Computed values

| Crystal | Symmetry | Theory | Average volume per atom [A^3/atom] |
|---|---|---|---|
| AlBN₂ | P3m1, no. 156 | r2SCAN meta-GGA | 8.2 |